At the HSE06 ΔSCF on r2SCAN+rVV10 geometries level, a surface Hf atom (bonded to 3 O, 4 F and H; 2.7 Å below the adsorbate-free surface's top heavy atom) beside intact adsorbed Si2H6 on F-terminated amorphous HfO2 (6.7 F nm⁻²) (surface concentration Γ = 0.84 nm⁻²) (remark: its lab check passed, but had no case like this; one small patch, and a learned potential made the glass; the surface is metastable, as it has a lower form; less sure for a transition metal in a compound) shows a core-level Hf 4f7/2 binding-energy shift (relative to the substrate's own line) of 0.90 eV.